First-principles data

Task: estimate the HSEsol result for a sheet of CdI2 (+4% biaxial strain in its plane).
Answer: calculated energy band gap 3.57 eV

Task: estimate the PBE+D3 result for 2H-SnS₂.
Answer: mean atomic volume 23.3 A^3/atom